Q: What does r2SCAN+rVV10 give for the reaction P-O + H2 → P-H + H-O of one molecule with one P-O bond in borophosphosilicate glass (BPSG) with 3 B and 2 P atoms per 14 Si atoms (Si28B6P4O75 cell) (at a single typical bond 1.56 Å long, where the attacked phosphorus has 4 P–O bonds and the leaving oxygen has 1 O–P and 1 O–Si bonds 147° apart) (remark: not checked against measurements; the glass is a bond-switching model)?
A: The encounter complex energy relative to the infinitely separated molecule and glass is -0.12 eV.

Q: What does transition-state theory on r2SCAN-D4//PBE0-D3(BJ) with Lindemann falloff give for the gas-phase reaction AlH(N(CH3)2)2 → AlH2(N(CH3)2) + CH3NCH2 (remark: the same calculation in ωB97M-V missed its lab check on main-group rates; the saddle lies below the separated products)?
A: The log10 of the rate constant in s⁻¹ at 300 °C in 100 Pa of N2 is -1.6.

Q: What does ωB97X-D3(BJ) give for the first-order saddle point on the gas-phase ligand-exchange pathway from RuF5 + AlH3 to RuHF4 + AlH2F (quartet path)?
A: The incipient Al–F bond distance is 2.06 Å and the forming-bond Al-F Mayer BO is 0.23.

Q: What does PBE0-D3(BJ)//ωB97X-D3(BJ) give for the dissociative attachment process e + SnCl2 → Cl⁻ + SnCl in the gas phase (remark: not checked against measurements)?
A: The 0 K thermochemical limit for the reaction is 0.40 eV.

Q: What does r2SCAN give for the 13 O atoms (those within 4 Å of the defect) at an O vacancy holding one H (charge +1; as H on metal; the missing O was bonded to 2 In, 1 Ga and 1 Zn; nearest metals In at 2.1 Å, Zn at 2.2 Å, Ga at 2.2 Å, In at 2.8 Å and Ga at 3.3 Å) in a-InGaZnO4 (cooling rate 3 K/ps) (remark: not checked against measurements; a learned potential made the glass; includes a lasting rearrangement of the glass; without the cell's charged background, about 0.2 eV higher per unit of positive charge)?
A: The initial-state contribution to the mean oxygen 1s binding-energy shift from the same atoms in the absence of the defect is -0.01 eV.

Q: What does B2GP-PLYP-D3(BJ)//ωB97X-D3(BJ) give for H atom loss from gaseous HOI to form IO (remark: not checked against measurements)?
A: The BDE at 0 K is 4.15 eV.

Task: estimate the r2SCAN+rVV10//rev-vdW-DF2 result for Al(CH3)BrCl adsorbed on Al/Sc-terminated Al3Sc(111) (remark: the same calculation in rev-vdW-DF2 missed its lab check; some starts fell apart, so it may be short-lived).
Answer: adsorption energy (negative values indicate binding) -1.92 eV and formation energy relative to Al(s), HBr(g), CH4(g), HCl(g) and H2(g) -3.47 eV

Q: What does rev-vdW-DF2 with HSE06 band edges give for Na incorporated on the Ge sublattice in α-GeTe (atoms exchanged with reservoirs of the pure elements) (remark: not checked against measurements)?
A: The E_form (E_F at midgap) is -1.40 eV and the equilibrium charge state for a mid-gap Fermi level is -1 e.

Q: What does one-shot HSE06 on r2SCAN+rVV10 orbitals and geometries give for a free-standing (011) film of 8 cation layers cut from monoclinic (P21/c) ZrO2 (with 3 × (O added as a peroxide) on each face per 38 Å² cell) (remark: not checked against measurements)?
A: The surface formation energy (mean of both faces, relative to the crystal and free O2 at 0 K) is 2.33 J m-2, the E − E_ref (ref.: bulk monoclinic P21/c with isolated O2 at 0 K) is 690.8 meV per cation, the E_ads per O bound as peroxide (vs. bare film + O2, negative if favorable) is 0.669 eV and the change in ionization potential relative to the bare film (from the bulk VBM, averaged over both surfaces) is 1.37 eV.

Task: estimate the TASK on r2SCAN geometries result for bulk InAs (F-43m) in which 3.12% of the arsenic sites are occupied by tellurium (impurity density 5.6×10²⁰ cm⁻³) (periodically arranged neutral impurities, cell dimensions from r2SCAN+rVV10 for the undoped crystal, no spin-orbit interaction) (remark: not checked against measurements).
Answer: Fermi level position above the conduction band edge of the undoped host in the rigid-band approximation (RBA) at the same electron count 1.256 eV and density of states at E_F with the host bands unperturbed and E_F shifted to give the same electron concentration 3.1e+21 per eV per cm³

Q: What does LDA give for Ca/Ta co-doped zinc-blende AlN (4.17% Ca and 2.08% Ta, as fractions of cation sites) (relaxed lattice parameters and positions (zero stress), one Al45Ca2TaN48 SQS, no configurational averaging) (remark: the same calculation in HSE06 missed its lab check)?
A: The calculated VBM–CBM gap (counting any defect levels) is 1.80 eV.

Q: What does rev-vdW-DF2 give for a (331)-oriented NiSi2 surface (space group Fm-3m) (outer planes as cut: Si/Ni/Si/Si at depths of 0.0/0.3/0.6/1.2 Å) (remark: not checked against measurements)?
A: The work function Φ is 4.89 eV.
In experiments on NiSi2 (Fm-3m), the work function is 5.03 eV.

Q: What does rev-vdW-DF2 give for Si-terminated IrSi(011) with one Ir atom 0.6 Å below the surface replaced by Ga (indexed with b < a < c, Ga off-site after relaxation) (remark: this method missed its lab check on pure metals; reference state: a whole plane shifted sideways, so it may depend on the slab's size)?
A: The segregation energy E_seg with respect to the same type of site at a depth of 3.5 Å (negative if this site is favoured) is -0.68 eV.

Task: estimate the RPBE//rev-vdW-DF2 result for the reaction CoH(PF3)4(g) + 3 SiH2Cl2(g) → CoSi(s) + 2 SiHCl3(g) + 4 PF3(g) + 5/2 H2(g) (remark: this method missed its lab check, putting depositions too far uphill).
Answer: ΔE_el for the reaction 0.32 eV, reaction free energy at 200 °C with each gas at 1 bar -2.99 eV, reaction free energy at 300 °C with each gas at 1 bar -3.61 eV and reaction free energy at 400 °C with each gas at 1 bar -4.21 eV

Task: estimate the LDA result for a parallel bilayer of WS2 on MoS2 in AbA CaC stacking (sites lettered from the bottom, anions in capitals, strained to a common lattice, doped by two symmetric gates, carriers at 300 K, atoms held fixed, steps are vacuum above minus below, each extrapolated to the plane midway between the outermost atoms) (remark: the same calculation in r2SCAN+rVV10 missed its lab check).
Answer: electrostatic potential difference across the stack at a hole concentration of 3×10¹³ cm⁻² 131.9 mV, electrostatic potential difference across the stack at a hole concentration of 1×10¹³ cm⁻² 127.5 mV, electrostatic potential difference across the stack at a hole concentration of 0.3×10¹³ cm⁻² 125.7 mV, built-in potential step without free carriers 124.9 mV, potential step at an electron density of 0.3×10¹³ cm⁻² 131.3 mV and potential step at an electron density of 1×10¹³ cm⁻² 144.0 mV

Q: What does transition-state theory on r2SCAN+rVV10 give for the reaction N-H* + Ru(tmm)(CO)3 → N-Ru(CO)3(tmm·H)* (Ru(tmm)(CO)3 = tricarbonyl(trimethylenemethane)ruthenium) at a full inhibitor layer of 1,2,4-triazole (bound by triazole + NH2* → C2H2N3* + NH3; 3.4 per nm²) on NH2/NH-terminated amorphous Si3N4 (4.3 NH2/nm², 4.3 NH/nm²) (at a gas pressure of 10 Pa, in a 1.16 nm² simulation cell) (remark: not checked against measurements; an unconfirmed saddle; its edge-sharing tetrahedra may be unusually reactive; one patch of a glass that a learned potential made; the slab has a lower form; with estimated vibrations)?
A: The log10(ν / s⁻¹) of the reaction out of the adsorbed state at 250 °C is 13.2.

Q: What does HSE06 on r2SCAN+rVV10 geometries give for a substrate-free HfO2 film 3 cation layers thick, cut parallel to the (110) plane of the non-polar Pbcn crystal (indices defined for lattice constants 4.9, 5.7, 5.2 Å, nothing adsorbed) (remark: not checked against measurements)?
A: The surface formation energy (mean of both faces) is 1.46 J m-2, the E − E(bulk monoclinic P21/c) is 658.7 meV per cation, the total energy of the corresponding bulk phase relative to the bulk m-phase (P21/c) is 65.5 meV per cation and the absolute electrostatic potential energy difference between the vacuum regions on either side of the slab is 0.00 eV.

Q: What does scalar-relativistic r2SCAN give for the potassium–tantalum neutral-atom pair in isolation (different orbitals for different spins, lowest state found)?
A: The expectation value of the S² operator with the atoms 0.7 Å apart is 2.00, the expectation value of the S² operator with the atoms 0.8 Å apart is 2.01, the expectation value of the S² operator with the atoms 0.9 Å apart is 2.02, the expectation value of the S² operator with the atoms 1 Å apart is 0.00, the expectation value of the S² operator with the atoms 1.1 Å apart is 0.00 and the expectation value of the S² operator with the atoms 1.2 Å apart is 6.01.

Q: What does RPBE ΔSCF on r2SCAN+rVV10 geometries give for a surface Ru atom (bonded to 6 Al and 4 Ru, and to C of the adsorbate; 0.1 Å above the adsorbate-free surface's top heavy atom; one of 2 alike) beside intact adsorbed CF2 on bare RuAl(110) surface (1.00 nm⁻² coverage) (remark: its lab check passed, but had no case like this; at best metastable, as a reacted form is lower)?
A: The Ru 3d5/2 BE shift from the substrate signal is 0.25 eV.

Q: What does scalar-relativistic MP2 give for an isolated pair of neutral Be and Ca atoms (lowest electronic state found, relative to the separate atoms) (remark: not checked against measurements; less sure, as one determinant describes the pair poorly)?
A: The interatomic potential at 2.6 Å is 0.716 eV and the interatomic potential at 2.8 Å is 0.457 eV.

Q: What does r2SCAN-D4//ωB97X-D3(BJ) give for the gas-phase dissociative electron attachment e⁻ + InH2(tBu) → InH2⁻ + tBu (remark: not checked against measurements)?
A: The 0 K thermochemical limit for the reaction is 0.57 eV.

Task: estimate the r2SCAN result for a Ga atom (bonded to 4 O; 2.51 Å from the defect) at interstitial H (charge +1; as a hydroxyl; nearest metals Zn at 2.5 Å, Ga at 2.5 Å, In at 2.6 Å, In at 2.8 Å and In at 2.9 Å) in amorphous mixed oxide of indium, gallium and zinc in the atomic proportions 3:1:2 (remark: not checked against measurements; a learned potential made the glass; without the cell's charged background, about 0.2 eV higher per unit of positive charge; with the core hole its sign may differ).
Answer: Ga 1s BE shift (initial state only) vs. mean Ga BE of the defect-free film 0.11 eV and initial-state Ga 1s core-level shift (CLS) from the same atom's binding energy in the pristine structure 0.08 eV

Task: estimate the HSE06 ΔSCF result for an O atom (bonded to 3 Hf at 2.04 to 2.36 Å; 4.7 Å from the defect's centre; 3.3 Å into the amorphous HfO2 from the interface) at an O vacancy (charge 0; 4.1 Å into the amorphous HfO2 from the interface) in a stack of amorphous HfO2 on amorphous Al2O3 (remark: atoms' shifts narrowly missed their lab check; one small model of the interface).
Answer: O 1s core-level shift (CLS) referenced to the same atom in the defect-free cell -0.06 eV

Task: estimate the PBEsol result for a Be interstitial defect in alpha-Al2O3 (space group R-3c) (lowest-energy structure on the migration pathway) (remark: not checked against measurements).
Answer: minimum principal component of the elastic dipole tensor, charge state +2, Fermi level at the valence band maximum (positive for expansion) -3.4 eV, intermediate principal component of the defect elastic dipole in charge state +2, Fermi energy at the valence-band maximum, positive for a defect that expands the host -3.4 eV and maximum principal elastic dipole, charge +2, E_F − E_VBM = 0 (positive for expansion) 26.5 eV

Task: estimate the HSE06-D3(BJ) result for the band of the scissor of NH2 bonded to Al and Hf (mixed with the scissor of NH2 bonded to Al; one mode per cell) at the reacting site after the step N-H* + HfCl4 → N-HfCl3* + HCl on AlN(10-10), with one NH2 on each top Al and one H on each top N (0.9 nm² cell) (remark: not checked against measurements; the product may have lower forms).
Answer: IR intensity per cell with the field normal to the surface 7.1 km/mol

Task: estimate the HSE06 ΔSCF on r2SCAN+rVV10 geometries result for an O atom (bonded to C, and to Si of the surface) of intact adsorbed HCOOH on bare Si(100) in the p(2×2) buckled-dimer reconstruction (0.85 nm⁻² coverage) (remark: not checked against measurements; at best metastable, as a reacted form is lower).
Answer: O 1s core-level shift with respect to C-bound O in gaseous HCOOH -2.98 eV

Task: estimate the PBEsol + Boltzmann transport with a constant mean free path result for YCI (space group C2/m) (r2SCAN structure, axes b < a < c) (remark: the same calculation in r2SCAN missed its lab check; without dispersion, so weakly bound layers or chains may lie too far apart; so anisotropic that a polycrystal's value can lie far from the mean; numerically unsure, as it hardly conducts in one direction).
Answer: direction-averaged initial slope dρ_H/dB of the ordinary Hall resistivity at 295 K (negative if electron-like) 25.8 ×10⁻¹⁰ m³/C

Q: What does PBE0-D3(BJ) on r2SCAN+rVV10 geometries give for one Ar atom in amorphous hydrogenated silicon with 10 at.% hydrogen content (simulated as H12Si108) (lowest-energy interstitial site of one cell, centre 2.48 Å from the nearest pristine host atom, shortest contact with the host Ar···H 2.63 Å) (remark: not checked against measurements; a learned potential made the glass)?
A: The energy of solution from the gas phase (negative if energetically favourable) is -0.14 eV.

Task: estimate the rev-vdW-DF2 result for AlI3* + CuCl* → AlClI3* + Cu* on θ-CuAl2(001) (Al termination) (remark: this method missed its lab check; further bonds break past the saddle; the top lies below the separated reactants or products).
Answer: activation energy E_a (reference: reactants adsorbed separately) 0.07 eV

Task: estimate the DLPNO-CCSD(T)/CBS//B3LYP-D4 plus ωB97M-V/SMD solvation result for the aqueous oxidation of the Si-Si bond of Si(SiH3)2(OH)-SiH3 (a cluster model of silicon) by H2O2 (1 further explicit water, etchant at 1 mol/L, multistep oxidation) (remark: this method missed its lab check).
Answer: ΔG_RC relative to isolated reactants (T = 25 °C) 28.3 kJ mol⁻¹, free energy of activation from the separated reactants to the first transition state at 25 °C (Si–O bond formation with 2 hydrogen transfers) 127.2 kJ mol⁻¹, Gibbs free energy of the intermediate (adduct) relative to the separated reactants at 25 °C 108.4 kJ mol⁻¹, relative free energy ΔG of transition state 2 (2 H transfers accompanying Si–O formation and rupture of Si–Si and O–O) at 25 °C with the separated reactants taken as zero 126.9 kJ mol⁻¹ and product-complex free energy at 25 °C, referenced to the free reactants -505.7 kJ mol⁻¹

Q: What does dielectric-dependent range-separated hybrid r2SCAN give for Co_Mo in free-standing monolayer 2H-MoTe2 (remark: such values missed their lab check)?
A: The trap level E_t − E_v (0/-) is 1.23 eV, the trap depth E_c − E_t (0/-) is 0.67 eV and the (0/-1) charge transition level relative to the vacuum level is -4.17 eV.

Task: estimate the r2SCAN on r2SCAN+rVV10 geometries result for a C atom (in C5H13OSi; bonded to 3 H and Si; one of 2 alike) of the adsorbed product of the step O-SiMe2(NMe2)* + iPrOH → O-SiMe2(OiPr)* + HNMe2 (earlier: SiMe2(NMe2)2 binds at O-H and loses NMe2 as HNMe2) on silanol-terminated SiO2 (α-cristobalite, (101) face) with 4.9 single ≡Si–OH sites per nm² (0.61 nm⁻² coverage) (remark: the product may have lower forms).
Answer: ground-state partial charge on C from Bader analysis -0.80 e, Bader atomic charge q(C) in the core-hole final state, hole charge counted -1.42 e, ΔN_Bader of the adsorbate (core-hole state minus ground state, overestimates charge transfer) 0.07 and difference between the highest and lowest initial-state C 1s shifts of like atoms 0.15 eV